Calculations on a (101) slab of RhSn₂ (about 11 Å thick) with HSEsol yield a workfunction of 4.53 eV.
Calculations on monoclinic ZrTa₅Ru₆(001) surface [P2/m] (6.8 Å film) with rMS-RPBEl yield a workfunction of 4.52 eV.
With r2SCAN+D3(BJ), we obtain for a sheet of ZrSe5 [Cmcm] (2 layers) a workfunction of 5.16 eV.
Calculations on an isolated sheet of orthorhombic VSe₅ [Cmcm] (1 layer) with r2SCAN+rVV10 (remark: doubtful) yield a workfunction of 4.54 eV.
Calculations on orthorhombic VCr₅(010) surface [Cmmm] (18.0 Å film) with r2SCAN meta-GGA yield a workfunction of 4.86 eV.
Calculations on the (001) surface of BaMg2Au [Cmcm] (8.4 Å film) with BEEF-vdW yield a workfunction of 3.34 eV.
Calculations on rhombohedral MoSiC₂(112̄0) surface [R3m] (7.7 Å film) with DFT (PBEsol) yield a workfunction of 4.68 eV.
Calculations on the (11-20) surface of CaYSeS [R3m] (5.9 Å film) with DFT-LDA yield a workfunction of 2.91 eV.
Calculations on rhombohedral IrRhNi₂Al₄(112̄0) surface [R3̄m] (6.2 Å film) with HSE06 hybrid DFT yield a workfunction of 4.94 eV.
With TM, we obtain for monoclinic Pt₂Pd₂Sn(110) surface [C2/m] (10.2 Å film) a workfunction of 4.86 eV.
Calculations on a (100) slab of CaCuP₂ (about 10 Å thick (on the ordered crystal's own axes), with Y for the outermost Ca) with DFT (PBEsol) yield a workfunction of 4.29 eV.
Calculations on monoclinic Ru₂Ir₃Co₂(100) surface [C2/m] (8.7 Å film) with r2SCAN meta-GGA yield a workfunction of 4.78 eV.
Calculations on the (001) surface of ZrPdSb [Pnma] (11.9 Å film) with r2SCAN+SOC yield a workfunction of 3.75 eV.
Calculations on tetragonal YPt₃P(100) surface [I4mm] (4.0 Å film) with DFT (PBEsol) yield a workfunction of 4.04 eV.
Calculations on hexagonal Ag₅Al(101̄0) surface [P6̄2m] (12.8 Å film) with HSEsol (remark: doubtful) yield a workfunction of 4.21 eV.
With DFT (PBEsol), we obtain for the (11-20) surface of Sc2SiSe [R-3m] (11.3 Å film) a workfunction of 4.00 eV.
With r2SCAN+D3(BJ)-ATM, we obtain for the (11-20) surface of AgCu3 [R-3m] (6.6 Å film) a workfunction of 4.26 eV.
With r2SCAN meta-GGA, we obtain for tetragonal CaAg₂Ga₂(100) surface [P4/nmm] (6.4 Å film) a workfunction of 3.70 eV.
Calculations on a (110) slab of ordered Mg₀.₈Zn₀.₂Ag (about 9 Å thick, with Al for the outermost Mg) with HSE12s yield a workfunction of 4.53 eV.
Calculations on a (001) slab of SrIrIn₂ (about 8 Å thick, with Ga for the outermost In) with HSEsol (remark: doubtful: this k-mesh is coarse for a metal) yield a workfunction of 3.71 eV.
With r2SCAN+rVV10, we obtain for hexagonal LuPdAl(101̄0) surface [P6̄2m] (18.6 Å film) a workfunction of 3.47 eV.
Calculations on the (100) surface of ScPd5Ag2 [I4/mmm] (6.0 Å film) with DFT (PBEsol) yield a workfunction of 4.57 eV.
Calculations on an isolated sheet of orthorhombic TaMoS₃Se [Pmc2₁] (1 layer) with DFT-LDA (remark: doubtful) yield a workfunction of 6.16 eV.
With r2SCAN meta-GGA, we obtain for monoclinic Sc₂Ni₂Si(010) surface [C2/c] (5.0 Å film) a workfunction of 3.67 eV.